PBEsol+DMFT predicts that tetragonal FeBi₂ in No. 140 has a maximum long-time d-shell magnetic moment in the paramagnetic phase of 2.104 μ_B and a largest instantaneous d-shell magnetic moment of 2.457 μ_B.
PBEsol+DMFT predicts that a Ti atom occupying a Zr lattice site (site 2 of 2) in rhombohedral SrHfZr₂N₄ in No. 160 (site fraction 1/8) has a maximum long-time d-shell magnetic moment in the paramagnetic phase of 0.072 μ_B and a largest instantaneous d-shell magnetic moment of 1.335 μ_B.
PBEsol+DMFT predicts that a Fe atom occupying a Ni lattice site (4-fold site) in orthorhombic Ni₂VS₄ in No. 74 (site fraction 1/8) has a maximum long-time d-shell magnetic moment in the paramagnetic phase of 1.240 μ_B and a largest instantaneous d-shell magnetic moment of 2.157 μ_B.
PBEsol+DMFT predicts that FeCo4Ir7 in P2/m has a maximum long-time d-shell magnetic moment in the paramagnetic phase of 1.956 μ_B and a largest instantaneous d-shell magnetic moment of 2.464 μ_B.
PBEsol+DMFT predicts that tetragonal Ti₄IrCo in No. 123 has a maximum long-time d-shell magnetic moment in the paramagnetic phase of 0.296 μ_B and a largest instantaneous d-shell magnetic moment of 1.647 μ_B.
PBEsol+DMFT predicts that a Pb atom occupying an In lattice site in cubic Cu₆InO₈ in No. 225 (site fraction 1/4) has a maximum long-time d-shell magnetic moment in the paramagnetic phase of 0.660 μ_B and a largest instantaneous d-shell magnetic moment of 0.914 μ_B.
PBEsol+DMFT predicts that rhombohedral Mg₂Ni₃As in No. 166 has a maximum long-time d-shell magnetic moment in the paramagnetic phase of 0.051 μ_B and a largest instantaneous d-shell magnetic moment of 0.935 μ_B.
PBEsol+DMFT gives a neutral O vacancy defect (site 1 of 2) in rhombohedral LiGaMn₂O₆ in No. 146 (cell size N_atoms = 40) a maximum long-time d-shell magnetic moment in the paramagnetic phase of 3.768 μ_B and a largest instantaneous d-shell magnetic moment of 3.878 μ_B.
PBEsol+DMFT gives a Sn atom occupying a Fe lattice site in CsCl-type iron monosilicide (doped with 6.25% tin) a maximum long-time d-shell magnetic moment in the paramagnetic phase of 0.321 μ_B and a largest instantaneous d-shell magnetic moment of 1.629 μ_B.
PBEsol+DMFT gives a neutral Br vacancy defect in tetragonal Rb₂PdI₂Br₄ in No. 139 (cell size N_atoms = 36) a maximum long-time d-shell magnetic moment in the paramagnetic phase of 0.501 μ_B and a largest instantaneous d-shell magnetic moment of 1.004 μ_B.
PBEsol+DMFT predicts that trigonal Nb₂SiSTe in No. 156 has a maximum long-time d-shell magnetic moment in the paramagnetic phase of 0.095 μ_B, a largest instantaneous d-shell magnetic moment of 1.725 μ_B and a quasiparticle mass renormalization of 1.084.
PBEsol+DMFT gives a Sb atom occupying a P lattice site (site 2 of 2) in triclinic BaCoP₂O₇ in No. 2 (site fraction 1/8) a maximum long-time d-shell magnetic moment in the paramagnetic phase of 2.905 μ_B and a largest instantaneous d-shell magnetic moment of 2.922 μ_B.
PBEsol+DMFT gives a neutral Pt vacancy (site 4 of 5) in MoCoPt14 in P4/mmm (32-atom cell) a maximum long-time d-shell magnetic moment in the paramagnetic phase of 1.797 μ_B and a largest instantaneous d-shell magnetic moment of 1.983 μ_B.
PBEsol+DMFT predicts that rhombohedral Ti₂V₂W₃ in No. 166 has a maximum long-time d-shell magnetic moment in the paramagnetic phase of 0.478 μ_B, a largest instantaneous d-shell magnetic moment of 1.917 μ_B and a quasiparticle mass renormalization of 1.268.
PBEsol+DMFT gives the tetragonal Zr₂VSi₂(100) surface in No. 127 (9.9 Å slab) a maximum long-time d-shell magnetic moment in the paramagnetic phase of 2.271 μ_B and a largest instantaneous d-shell magnetic moment of 2.791 μ_B.
PBEsol+DMFT predicts that the (101) surface of Co3PdNi2 in P4/mmm (4.9 Å film) has a maximum long-time d-shell magnetic moment in the paramagnetic phase of 1.581 μ_B, a largest instantaneous d-shell magnetic moment of 1.878 μ_B and a quasiparticle mass renormalization of 3.740.
PBEsol+DMFT predicts that the monoclinic IrRhAl₄(010) surface in No. 12 (3.6 Å slab) has a maximum long-time d-shell magnetic moment in the paramagnetic phase of 0.000 μ_B, a largest instantaneous d-shell magnetic moment of 1.105 μ_B and a quasiparticle mass renormalization of 1.018.
PBEsol+DMFT gives the (0001) surface of Cr3C2 in R-3c (4.5 Å film) a maximum long-time d-shell magnetic moment in the paramagnetic phase of 0.539 μ_B, a largest instantaneous d-shell magnetic moment of 1.986 μ_B and a quasiparticle mass renormalization of 1.533.
PBEsol+DMFT gives a neutral H interstitial in Cr3GaHfSe8 in R3m (26-atom cell) a maximum long-time d-shell magnetic moment in the paramagnetic phase of 3.363 μ_B and a largest instantaneous d-shell magnetic moment of 3.556 μ_B.
PBEsol+DMFT predicts that triclinic V₂O₃F₃ in No. 1 has a maximum long-time d-shell magnetic moment in the paramagnetic phase of 0.872 μ_B and a largest instantaneous d-shell magnetic moment of 1.579 μ_B.
PBEsol+DMFT gives the tetragonal CrPd₄(110) surface in No. 87 (8.6 Å slab) (remark: not the ground state) a maximum long-time d-shell magnetic moment in the paramagnetic phase of 4.273 μ_B and a largest instantaneous d-shell magnetic moment of 4.372 μ_B.
PBEsol+DMFT gives a Br atom occupying a S lattice site (site 4 of 8) in trigonal WMo₂VS₈ in No. 156 (site fraction 1/24) a maximum long-time d-shell magnetic moment in the paramagnetic phase of 0.456 μ_B and a largest instantaneous d-shell magnetic moment of 1.845 μ_B.
PBEsol+DMFT predicts that a Rh atom occupying an Ir lattice site in cubic CrIr₃ in No. 221 (site fraction 1/24) has a maximum long-time d-shell magnetic moment in the paramagnetic phase of 1.226 μ_B and a largest instantaneous d-shell magnetic moment of 2.352 μ_B.
PBEsol+DMFT predicts that a (100) thin film of Co₂Pd₂Ni₅ (~10 Å thick, indexed on the ordered crystal's axes) has a maximum long-time d-shell magnetic moment in the paramagnetic phase of 1.888 μ_B and a largest instantaneous d-shell magnetic moment of 1.963 μ_B.
PBEsol+DMFT predicts that neutral Sc on the Fe site (site 1 of 2) in rhombohedral LaScFe₂O₆ in No. 146 (cell size N_atoms = 40) has a maximum long-time d-shell magnetic moment in the paramagnetic phase of 4.670 μ_B and a largest instantaneous d-shell magnetic moment of 4.700 μ_B.
PBEsol+DMFT gives monoclinic Ti₃S₄Te₂ in No. 12 a maximum long-time d-shell magnetic moment in the paramagnetic phase of 0.088 μ_B, a largest instantaneous d-shell magnetic moment of 1.514 μ_B and a quasiparticle mass renormalization of 1.123.
PBEsol+DMFT predicts that the (001) surface of ferberite (iron tungstate) (9.8 Å slab) has a maximum long-time d-shell magnetic moment in the paramagnetic phase of 3.814 μ_B and a largest instantaneous d-shell magnetic moment of 3.842 μ_B.
PBEsol+DMFT gives hexagonal Sc₆RuSe₂ in No. 189 a maximum long-time d-shell magnetic moment in the paramagnetic phase of 0.062 μ_B, a largest instantaneous d-shell magnetic moment of 1.477 μ_B and a quasiparticle mass renormalization of 1.013.
PBEsol+DMFT predicts that the cubic Ti₂MoCu(110) surface in No. 225 (4.3 Å slab) has a maximum long-time d-shell magnetic moment in the paramagnetic phase of 0.221 μ_B, a largest instantaneous d-shell magnetic moment of 1.780 μ_B and a quasiparticle mass renormalization of 1.196.
PBEsol+DMFT predicts that Sb substituting for Fe in cubic BaFeO3 in Pm-3m (1 in 7) has a maximum long-time d-shell magnetic moment in the paramagnetic phase of 3.948 μ_B and a largest instantaneous d-shell magnetic moment of 4.080 μ_B.
PBEsol+DMFT predicts that Pb substituting for Al in CoPt2Al in P4/mmm (1 in 8) has a maximum long-time d-shell magnetic moment in the paramagnetic phase of 1.764 μ_B and a largest instantaneous d-shell magnetic moment of 1.940 μ_B.
PBEsol+DMFT predicts that tetragonal Fe₄Pt₃Ni in No. 123 has a maximum long-time d-shell magnetic moment in the paramagnetic phase of 2.627 μ_B and a largest instantaneous d-shell magnetic moment of 2.842 μ_B.